Calculated properties

* SrMgAl₃ (I4̄m2), neutral vacant Sr site (Va_Sr), calculated in a cell of 45 atoms: r²SCAN near-Fermi-level density of states (DOS, window half-width ≈ 0.4 eV) 0.288 states/eV per atom
* SrCu₂O₂ (I4₁/amd), O-site Se (Se_O), sublattice concentration 1/20: TM (remark: doubtful: it includes the strain energy of another functional's geometry) energy of substitution 2.60 eV
* NbMoO₄ (I4̄m2): PBEsol (remark: without LO-TO splitting) maximum zone-center phonon frequency (no LO-TO splitting) 590 cm-1
* Fr₂MgF₄(100) slab (I4/mmm), d_slab = 4.2 Å: PBEsol calculated Eg (direct) 5.149 eV
* Mg₂Cd₃ZnTe₆ (Cm): MACE-MPA-0 (machine-learned potential) enthalpy of formation -0.62 eV atom⁻¹
* TiNi2Te3 (P21/m): rVV10 near-Fermi-level density of states (DOS, window half-width ≈ 0.4 eV) 0.850 states/eV per atom
* MgRh2Zn3 (P21/m): PBEsol volume 13.9 A^3/atom
* LaLuO3 (P3m1): r²SCAN a-axis length 3.766 Å, length of lattice vector c 5.944 Å, calculated density 8.229 g/cm³, average nearest-neighbour interatomic distance 2.289 Å, minimum atomic pair distance r_min 2.164 Å